Calculated properties

Au₅Sn [R32, #155], tin-site rhodium (Rh(Sn)), Rh doping level: 25% / PBEsol / density of states within about 0.4 eV of the Fermi level 0.381 states/eV per atom
Zr₂N [P-3m1, #164] / r2SCAN+SOC / density of states within about 0.4 eV of the Fermi level 0.729 states/eV per atom
Ru₂CoCu [P-6m2, #187], neutral cobalt-on-copper antisite (Co(Cu)), 36 atoms per supercell / SOGGA / density of states within about 0.4 eV of the Fermi level 1.142 states/eV per atom / spin polarisation near the Fermi level 9.62 % / largest spin moment on one atom 1.163 μB
Zr₁₂In₃Ga [P4/mmm, #123], neutral zirconium-on-indium antisite (Zr(In)) (site 1 of 2), 32 atoms per supercell / HSE06 / density of states within about 0.4 eV of the Fermi level 0.765 states/eV per atom
SnTe₃ [P4/mmm, #123], tin-site bismuth (Bi(Sn)), substituted fraction x = 1/8 / SOGGA11 / density of states within about 0.4 eV of the Fermi level 0.481 states/eV per atom
RhCoNiAl₃ [P3m1, #156], aluminum-site indium (In(Al)) (next to 6 Al, 3 Co, 2 Ni and 3 Rh), In doping level: 11.1% / MS-B86bl / density of states within about 0.4 eV of the Fermi level 0.330 states/eV per atom / spin polarisation near the Fermi level 26.43 % / net spin moment of the cell 4.301 μB / largest spin moment on one atom 1.089 μB
Ti₂CoNiSi₂ [Pmc2₁, #26] / r2SCAN+rVV10 / density of states within about 0.4 eV of the Fermi level 0.678 states/eV per atom
Pt₂Pd₄B [Fddd, #70], palladium-site iron (Fe(Pd)), substituted fraction x = 1/16 / BEEF-vdW / density of states within about 0.4 eV of the Fermi level 0.830 states/eV per atom / spin polarisation near the Fermi level -13.83 % / net spin moment of the cell 4.351 μB / largest spin moment on one atom 3.217 μB